DFT results

| formula | symmetry | system | observed | theory | remark | result |
|---|---|---|---|---|---|---|
| B4CO4 | I-4 | (110)-oriented surface, 16.1 Å film | - | HISS | - | calculated lowest direct band-gap energy E_dir 7.243 eV |
| Ga2Ge2O7 | C2/m | (010)-oriented surface, 8.5 Å film | - | HSE | - | calculated lowest direct band-gap energy E_dir 4.668 eV |
| cristobalite-type GeO2 | P4_12_12 | (100)-oriented surface, 12.5 Å film | bulk GeO2 (rutile, P42/mnm): band gap 4.6 eV | HSE | - | calculated lowest direct band-gap energy E_dir 5.105 eV |
| ZrMoSe4 | Cm | - | - | r²SCAN | doubtful: the gap is so narrow that the bands may be crossed or inverted | calculated lowest direct band-gap energy E_dir 0.275 eV |
| NaLi2Sb | Fm-3m | (110)-oriented surface, 7.2 Å film | - | MS0 | - | calculated lowest direct band-gap energy E_dir 0.812 eV |
| ordered Sn0.5Ge0.5Te | Pmc2_1 | - | - | HSE | - | calculated lowest direct band-gap energy E_dir 0.853 eV |
| ordered In0.25Ga0.75Se | P2/m | two-dimensional structure, 2 layers | - | r2SCAN-L | - | calculated lowest direct band-gap energy E_dir 1.706 eV |
| ordered W0.5Mo0.5Se0.5Te1.5 | Pmn2_1 | - | - | SCAN | - | calculated lowest direct band-gap energy E_dir 0.979 eV |
| CdPbO3 | R-3 | - | - | HSE | - | calculated lowest direct band-gap energy E_dir 1.255 eV; directional harmonic mean hole mass ⟨1/mh*⟩⁻¹ 1.317 m_e |
| Hg2ZnSTe2 | P3m1 | (11-20)-oriented surface, 4.4 Å film | - | HSEsol | - | calculated lowest direct band-gap energy E_dir 2.313 eV |
| InSbS | C2/m | two-dimensional structure, 2 layers | - | LDA | - | calculated lowest direct band-gap energy E_dir 1.319 eV |
| YInSe3 | P21/m | - | - | HSE | - | calculated lowest direct band-gap energy E_dir 2.278 eV |